Crystal & Symmetry & Theory & Remark & Result \\
\hline
RbKCeBr₆ & P3̄1c, trigonal & r²SCAN+rVV10 & - & quadrupole coupling size (K) 0.983 MHz; highest NQR line (K) 0.491 MHz; field gradient Vzz (Ce) 0.63 ×10²¹ V/m²; field gradient's asymmetry (Ce) 0.00; field gradient Vzz (Br) 8.85 ×10²¹ V/m²; field gradient's asymmetry (Br) 0.25 \\
CrMn₃ & P4̄m2, tetragonal & r2SCAN meta-GGA & - & mean Bader charge (Cr) 0.07 e; mean Bader charge (Mn) -0.02 e \\
Hf2SbAs & P63/mmc & r2SCAN meta-GGA & - & wavelength (dip in reflectance) 560 nm; reflectance (dip in reflectance) 44 % \\
Rb2PbPuO6 & R-3m & r2SCAN meta-GGA & - & net magnetic moment 0.00 μB/atom \\
CaPd6Ag5 & Immm & r2SCAN meta-GGA & - & absorption of a small sphere in water (400 to 700 nm) 21 μm²/μm³; absorption of a small sphere in water (700 to 1350 nm) 7.7 μm²/μm³ \\
Ba₂FeSnO₆ & P4/mmm, tetragonal & r²SCAN+U & - & calculated whole band gap of the insulating spin 1.43 eV \\
KAc₄F₁₃ & I4̄, tetragonal & r2SCAN meta-GGA & - & mean Bader basin volume (K) 18.3 Å³; mean Bader basin volume (Ac) 20.1 Å³; mean Bader basin volume (F) 13.9 Å³ \\
Ba₂AuZn₄Ga₃ & P4̄m2, tetragonal & r2SCAN meta-GGA & - & electrons per atom (filled shells, Ga 4s) 1.6; band centre from the Fermi level (filled shells, Ga 4s) -5.98 eV; electrons per atom (filled shells, Ga 4p) 3.2; band centre from the Fermi level (filled shells, Ga 4p) -2.07 eV \\
Sr₃Au₂Zn & Pnma, orthorhombic & r2SCAN meta-GGA & - & resistivity times mean free path along worst axis 48.6 ×10⁻¹⁶ Ω m² \\
Pd₂Pt₆Zn & P4₂/mnm, tetragonal & r2SCAN meta-GGA & - & field gradient Vzz (Pd) -0.70 ×10²¹ V/m²; field gradient's asymmetry (Pd) 0.30; quadrupole coupling size (Pd) 11.2 MHz; highest NQR line (Pd) 3.31 MHz; field gradient Vzz (Zn) -0.48 ×10²¹ V/m²; field gradient's asymmetry (Zn) 0.66 \\
CuMg3O4 & Pm-3m & r2SCAN meta-GGA & - & shear modulus 110 GPa; Young's modulus 274 GPa; Poisson ratio 0.24; density 4.50 g/cm³; hydrostatic bulk modulus 175 GPa; universal anisotropy index 0.23 \\
Sr₂Rh₄Ge₃Sb & P4̄m2, tetragonal & r2SCAN meta-GGA & - & elastic constant (C11) 164 GPa; elastic constant (C12) 83.8 GPa; elastic constant (C13) 92.6 GPa; elastic constant (C33) 154 GPa; elastic constant (C44) 47.7 GPa; elastic constant (C66) 45.8 GPa \\
TiRuRhGa & F4̄3m, cubic & r2SCAN meta-GGA & - & calculated band gap 0.00 eV \\
V5MnSi2 & P-4m2 & r2SCAN meta-GGA & - & shear modulus 125 GPa; Young's modulus 304 GPa; Poisson ratio 0.21; density 6.11 g/cm³; hydrostatic bulk modulus 176 GPa; universal anisotropy index 0.08 \\
Zr₃RhPt₂In₂Al & Amm2, orthorhombic & r2SCAN meta-GGA & - & electrons per atom (filled shells, Zr 4d) 2.9; band centre from the Fermi level (filled shells, Zr 4d) -2.54 eV; electrons per atom (filled shells, Rh 4d) 8.4; band centre from the Fermi level (filled shells, Rh 4d) -2.72 eV; electrons per atom (filled shells, Pt 5d) 8.8; band centre from the Fermi level (filled shells, Pt 5d) -4.01 eV \\
Ba₂SrIn₂As₄ & C2/m, monoclinic & r²SCAN + spin-orbit coupling & - & valence spin splitting 0.00 meV; valence spin splitting coefficient α 0.00 eV Å; conduction spin splitting 0.00 meV; conduction spin splitting coefficient α 0.00 eV Å \\
Mg₄Zr & I4/mmm, tetragonal & r2SCAN meta-GGA & metallic, and in good metals electrons carry most of the heat & bulk over shear modulus 1.50; longitudinal sound speed 5.79 km/s; transverse sound speed 3.43 km/s; mean sound speed 3.80 km/s; Debye temperature 402 K; minimum lattice thermal conductivity 0.89 W/(m K) \\
Rb2GeF6 & P-3m1 & r2SCAN meta-GGA & - & field gradient Vzz (Rb) 1.32 ×10²¹ V/m²; field gradient's asymmetry (Rb) 0.00; quadrupole coupling size (Rb) 4.27 MHz; highest NQR line (Rb) 2.13 MHz; field gradient Vzz (Ge) 0.91 ×10²¹ V/m²; field gradient's asymmetry (Ge) 0.00 \\
CuMn₄InSe₈ & F4̄3m, cubic & r2SCAN meta-GGA & - & volume 22.2 Å³/atom \\
MgNbMn4 & F-43m & r2SCAN meta-GGA & - & largest spin moment within a sphere 2.80 μB; best other order less best altermagnet -41 meV per magnetic atom \\
KF·2H₂O & Pmc2₁, orthorhombic & r²SCAN+rVV10 & - & electron mass (along c) 0.56 m_e; electron mass (along a) 0.57 m_e; electron mass (along b) 0.57 m_e \\
RhZnGa₂ & Cmcm, orthorhombic & r2SCAN meta-GGA & - & mean Bader basin volume (Rh) 18.0 Å³; mean Bader basin volume (Zn) 13.2 Å³; mean Bader basin volume (Ga) 14.4 Å³ \\
Y₃Au₅Al₆ & Pmmn, orthorhombic & r2SCAN meta-GGA & - & formation energy -0.77 eV/atom \\
Nb₄SnC₂S & P6̄m2, hexagonal & r2SCAN meta-GGA & - & nearest neighbours (Nb–C) 2.19 Å; nearest neighbours (Nb–S) 2.60 Å; nearest neighbours (Nb–Sn) 3.01 Å \\
K3Ac2PuO6 & C2/m & r²SCAN+U & - & largest spin moment within a sphere 4.44 μB \\
SrS3 & Aea2 & r²SCAN+rVV10 & - & mean Bader charge (Sr) 1.56 e; mean Bader charge (S) -0.52 e \\
antiperovskite Y₃TlC & - & r2SCAN meta-GGA & - & elastic constant (C11) 185 GPa; elastic constant (C12) 32.1 GPa; elastic constant (C44) 66.8 GPa \\
Sc₂RhIrAl₄ & Amm2, orthorhombic & r2SCAN meta-GGA & - & states at Fermi level with spin-orbit coupling 0.57 per eV per atom; cohesive energy with spin-orbit coupling 5.14 eV/atom \\
Sr₂TiVO₆ & C2/m, monoclinic & r²SCAN+U & - & volume 11.7 Å³/atom \\
V₂Cr₂Al & C2/m, monoclinic & r2SCAN meta-GGA & - & volume 13.8 Å³/atom \\
GaIrO4 & P21/c & r2SCAN meta-GGA & - & states at the Fermi level 0.085 per eV per atom \\
YAlC & Cmcm, orthorhombic & r²SCAN+rVV10 & - & resistivity times mean free path along worst axis 54.8 ×10⁻¹⁶ Ω m² \\